First-principles data

| Crystal | Symmetry | Case | Theory | Electron affinity (EA) [eV] |
|---|---|---|---|---|
| Ge₃O₄ | P4₂/mbc, tetragonal | (100) surface, terminated by Ge (out of GeO₂), with 2 O (out of GeO₂) and Ge beneath, from the bulk band edges | HSE06 | 2.06 |